DFT results

Formula	Case	Method	Remark	0 K thermochemical threshold energy [eV]
gas-phase DI channel e⁻ + CF3CHFCF3 → 2e⁻ + CF3CHFCF2⁺ + F	parent molecule: 1,1,1,2,3,3,3-heptafluoropropane	PBE0-D3(BJ)//ωB97X-D3(BJ)	-	13.84
gas-phase dissociative electron attachment e⁻ + InMe3(OH2) → InMe3⁻ + H2O	-	ωB97M-V//ωB97X-D3(BJ)	not checked against measurements	0.19